PBEsol ΔSCF on r²SCAN+rVV10 geometries run on Si(100)-2×1 surface saturated with H–Si–Si–OH dimers, all oriented the same way within a row, Si atom (in a molecule with no bond to the surface; bonded to O and 3 C) of intact adsorbed SiMe3(OEt), adsorbed at an areal density of 0.85/nm² (remark: not checked against measurements; the surface is metastable, as it has a lower form) finished: core-level Si 2p3/2 binding-energy shift (relative to Si bonded to O and 3 C in gaseous SiMe3(OEt)) = -0.04 eV
PBEsol ΔSCF on r²SCAN+rVV10 geometries run on amorphous SiO2 bearing 4.1 OH groups per square nanometer, Si atom (in C2H7O3Si; bonded to 3 O, and to O of the surface) of the adsorbed product of the step O-Si(OMe)3* + H2O → O-Si(OH)(OMe)2* + MeOH (earlier: Si(OMe)4 binds at O-H and loses OMe as MeOH), adsorbed at an areal density of 0.69/nm² (remark: not checked against measurements; one small patch, and a learned potential made the glass; the surface is metastable, as it has a lower form; the product may have lower forms) finished: core-level Si 2p3/2 binding-energy shift (relative to Si bonded to 4 O in gaseous Si(OMe)4) = 0.38 eV
r²SCAN ΔSCF on r²SCAN+rVV10 geometries run on hydroxylated m-HfO2(-111) surface with terminal OH, bridging OH and H2O coverages of 2.3, 2.3 and 2.3 nm⁻², Si atom (in Cl4Si2; bonded to 3 Cl and Si) of reacted Si2Cl6 (split into Cl4Si2 (on O) and 2 × Cl (on Hf)), adsorbed at an areal density of 0.76/nm² (remark: not checked against measurements; other products may be lower) finished: Si 2p3/2 binding energy minus that of Si bonded to 3 Cl and Si in gaseous Si2Cl6 = -1.78 eV, Si 2p3/2 chemical shift in the initial-state approximation, referenced to silicon bonded to 3 Cl and one Si in the free Si2Cl6 molecule = -0.75 eV, relaxation contribution to the Si 2p3/2 chemical shift, referenced to silicon bonded to 3 Cl and one Si in the free Si2Cl6 molecule = -1.03 eV
HSE06 ΔSCF on r²SCAN+rVV10 geometries run on hydroxylated monoclinic ZrO2(-111), with 4.5 bridging OH per nm², Si atom (bonded to H and 3 Cl, and to 2 O of the surface) of intact adsorbed SiHCl3, coverage 0.75 per nm² (remark: not checked against measurements; at best metastable, as a reacted form is lower; a bond of the surface opens) finished: Si 2p3/2 core-level shift relative to Si bonded to H and 3 Cl in gas-phase SiHCl3 = -2.65 eV
r²SCAN ΔSCF on r²SCAN+rVV10 geometries run on bare Si0.5Ge0.5(100), with buckled dimers (p(2×2)), Si atom (in SiH3; bonded to 3 H, and to Ge of the surface) of reacted trisilylamine (split into SiH3 (on Ge) and H6NSi2 (on Si)), coverage 0.82 per nm² (remark: not checked against measurements; one random arrangement of the alloy; other products may be lower) finished: Si 2p3/2 photoelectron binding-energy shift ΔE_b, taking Si bonded to 3 H and N in gaseous SiH3(NSi2H6) as zero = -2.05 eV, initial-state Si 2p3/2 CLS vs. Si bonded to 3 H and N in gas-phase SiH3(NSi2H6) = 0.20 eV, ΔBE_final(Si 2p3/2) vs. gas-phase SiH3(NSi2H6), Si with 3 H and N neighbours = -2.25 eV
PBEsol ΔSCF on r²SCAN+rVV10 geometries run on bare β-Si3N4(0001), Si atom (in H6NSi3; bonded to 2 H and N, and to N of the surface; Si-N 1.72 Å, Si-surface N 1.69 Å) of reacted trisilylamine (split into H6NSi3 (on N and Si) and 3 × H (on Si)), coverage 0.67 per nm² (remark: not checked against measurements; the surface is metastable, as it has a lower form; other products may be lower) finished: Si 2p3/2 photoelectron binding-energy shift ΔE_b, taking Si bonded to 3 H and N in gaseous SiH3(NSi2H6) as zero = 0.63 eV
PBEsol ΔSCF on r²SCAN+rVV10 geometries run on hydroxylated anatase TiO2(001) surface (4.7 terminal OH/nm²), Si atom (in C7H18NSi, which has no bond to the surface; bonded to N and 3 C) of reacted trimethyl(pyrrolidino)silane (turned into C7H18NSi (with H from the slab, with no bond to the surface)), adsorbed at an areal density of 0.78/nm² (remark: not checked against measurements; the real surface's full reconstruction is left out; other products may be lower) finished: core-level Si 2p3/2 binding-energy shift (relative to Si bonded to N and 3 C in gaseous SiMe3(NC4H8)) = 1.53 eV
RPBE ΔSCF on r²SCAN+rVV10 geometries run on Ru(0001)-p(2×2)-O (θ = 1/4, hcp sites), Si atom (bonded to H and 2 N, and to O and Ru of the surface) of intact adsorbed SiH2(NMe2)2, adsorbed at an areal density of 0.99/nm² (remark: not checked against measurements; at best metastable, as a reacted form is lower; a bond of the surface opens) finished: core-level Si 2p3/2 binding-energy shift (relative to Si bonded to 2 H and 2 N in gaseous SiH2(NMe2)2, after adding the adsorbate-free surface's work function) = -0.80 eV
HSE06 ΔSCF on r²SCAN+rVV10 geometries run on bare InP(110), Si atom (in Cl3Si; bonded to 3 Cl, and to P of the surface) of the adsorbed product of the step Si2Cl6 → SiCl3* + SiCl3* (SiCl3 = trichlorosilyl), coverage 0.68 per nm² (remark: not checked against measurements; the product may have lower forms) finished: Si 2p3/2 binding energy minus that of Si bonded to 3 Cl and Si in gaseous Si2Cl6 = -1.29 eV
HSE06 ΔSCF on r²SCAN+rVV10 geometries run on hydroxylated β-Ga2O3(010), with 5.8 terminal OH and 5.8 bridging OH per nm², Si atom (in Cl5Si2; bonded to 3 Cl and Si) of the adsorbed product of the step O-H* + Si2Cl6 → O-Si(SiCl3)Cl2* + HCl (SiCl3 = trichlorosilyl), coverage 0.73 per nm² (remark: not checked against measurements; the product may have lower forms) finished: Si 2p3/2 binding energy minus that of Si bonded to 3 Cl and Si in gaseous Si2Cl6 = -1.52 eV
CCSD(T) with a fixed core hole on r²SCAN+rVV10 geometries run on gaseous trisilylamine (SiH3(NSi2H6)), Si atom (bonded to 3 H and N; one of 3 alike), isolated molecule finished: Si 2p3/2 core-level shift with respect to Si bound to 4 H atoms in gaseous SiH4 = 0.05 eV
r²SCAN ΔSCF on r²SCAN+rVV10 geometries run on bare TiN(100), Si atom (in C2H6ClSi; bonded to 2 C and Cl, and to Ti of the surface) of reacted SiMe2Cl2 (split into C2H6ClSi (on Ti) and Cl (on Ti)), coverage 0.86 per nm² (remark: not checked against measurements; other products may be lower) finished: core-level Si 2p3/2 binding-energy shift (relative to Si bonded to 2 C and 2 Cl in gaseous SiMe2Cl2, after adding the adsorbate-free surface's work function) = -5.19 eV, initial-state part of the Si 2p3/2 shift (relative to Si bonded to 2 C and 2 Cl in gaseous SiMe2Cl2, after adding the adsorbate-free surface's work function) = -2.74 eV, final-state (screening) part of the Si 2p3/2 shift (relative to Si bonded to 2 C and 2 Cl in gaseous SiMe2Cl2, after adding the adsorbate-free surface's work function) = -2.45 eV
PBEsol ΔSCF on r²SCAN+rVV10 geometries run on adsorbate-free Pt(111), Si atom (in Cl2Si; bonded to 2 Cl, and to 2 Pt of the surface) of reacted SiH2Cl2 (split into Cl2Si (on Pt) and 2 × H (on Pt)), adsorbed at an areal density of 0.94/nm² (remark: not checked against measurements; other products may be lower) finished: work-function-corrected Si 2p3/2 BE shift (adsorbate-free surface Φ added) relative to Si coordinated by 2 H and 2 Cl in gas-phase SiH2Cl2 = -2.10 eV
PBEsol ΔSCF on r²SCAN+rVV10 geometries run on adsorbate-free Cu(100), Si atom (in H8NSi3; bonded to 3 H and N) of reacted trisilylamine (split into H8NSi3 (on Cu) and H (on Cu)), adsorbed at an areal density of 0.99/nm² (remark: not checked against measurements; other products may be lower) finished: Si 2p3/2 CLS (reference: Si bonded to 3 H and N in SiH3(NSi2H6) gas, WF of the adsorbate-free surface added) = -1.45 eV
r²SCAN ΔSCF on r²SCAN+rVV10 geometries run on hydroxylated (0001) surface of wurtzite ZnO with 5.6 bridging OH groups per nm², Si atom (in H8NSi3; bonded to 2 H and N, and to O of the surface; Si-N 1.80 Å, Si-surface O 1.60 Å) of reacted trisilylamine (split into H8NSi3 (on O and Zn) and H (on Zn)), adsorbed at an areal density of 0.92/nm² (remark: not checked against measurements; the slab has an unscreened polarization field; other products may be lower) finished: Si 2p3/2 photoelectron binding-energy shift ΔE_b, taking Si bonded to 3 H and N in gaseous SiH3(NSi2H6) as zero = -2.69 eV, initial-state Si 2p3/2 CLS vs. Si bonded to 3 H and N in gas-phase SiH3(NSi2H6) = -1.42 eV, ΔBE_final(Si 2p3/2) vs. gas-phase SiH3(NSi2H6), Si with 3 H and N neighbours = -1.27 eV
PBEsol ΔSCF on r²SCAN+rVV10 geometries run on bare Ge(100), with buckled dimers (p(2×2)), Si atom (bonded to 3 Cl and Si, and to Ge of the surface) of intact adsorbed Si2Cl6, coverage 0.78 per nm² (remark: not checked against measurements; at best metastable, as a reacted form is lower) finished: Si 2p3/2 binding energy minus that of Si bonded to 3 Cl and Si in gaseous Si2Cl6 = -2.74 eV